Simulation summary

Ca2Pt3ZnAl4 (P-4m2) by r²SCAN => formation energy -0.92 eV atom⁻¹
La₂CuZnAs₂O₂ (P-4m2) by r²SCAN => volume per atom 18.6 Å³/atom
Pr₄Pd₁₀In₂₁ (C2/m) by r²SCAN => lightness (L*) 82, CIELAB a* 0.00, b* coordinate in CIELAB colour space 1, CIE 1976 a,b chroma 1
TlHgSbTe₃ (Cmc2₁), Mössbauer signal from 121Sb nuclei by r2SCAN+rVV10 => δ(Sb) relative to InSb -6.34 mm/s, quadrupolar coupling constant at the Sb nucleus -0.95 mm/s, V_zz(Sb) 2.16 ×10²¹ V/m², (V_xx − V_yy)/V_zz at the Sb site 0.96
Sc4Co3Au (P4/mmm) by r²SCAN => volume per atom 16.5 Å³/atom
Ba₃Ag₂Sn₄ (C2/m), Mössbauer signal from 119Sn nuclei by r²SCAN => ⟨δ⟩ relative to CaSnO₃ or SnO₂ 1.98 mm/s
CaRh3Sn6 (Cmcm) by r²SCAN => average QTAIM charge of Ca 1.41 e, average QTAIM charge of Rh -0.83 e, average QTAIM charge of Sn 0.18 e
Y₄ScAg (P4/mmm) by r²SCAN => Y–Ag nearest-neighbor distance 3.15 Å, Y–Sc nearest-neighbor distance 3.44 Å